Computed values

Calculations on SnGe2Se2Te (space group #36) with SCAN yield a hole effective mass (harmonic mean over directions) of 0.121 mₑ.
With PBEsol+D3(BJ), we obtain for ordered Cd0.5Zn0.5Te (space group #8) a hole effective mass (harmonic mean over directions) of 0.215 mₑ.
Calculations on Al4AsPSb2 (space group C2) with r²SCAN yield a hole effective mass (harmonic mean over directions) of 0.299 mₑ and a formation energy referenced to the I-42d phases of Al2AsSb and Al2PSb of 1.033 meV atom⁻¹.
Calculations on Li6BiSb (space group #12) with PBEsol yield a hole effective mass (harmonic mean over directions) of 0.338 mₑ and a formation energy referenced to the P63/mmc phases of Li3Bi and Li3Sb of 0.984 meV atom⁻¹.